DFT results

With r2SCAN meta-GGA, we obtain for CaNiCu2 in R-3m, No. 166 a formation energy of -0.1 eV per atom. Calculations on the 99Ru Mössbauer spectrum of LaRuGeN in P4/nmm with r2SCAN meta-GGA yield an isomer shift against Ru metal (Ru) of -0.36 mm/s, a quadrupole coupling (Ru) of 0.63 mm/s, a field gradient Vzz (Ru) of 8.09 ×10²¹ V/m² and a field gradient's asymmetry (Ru) of 0.00.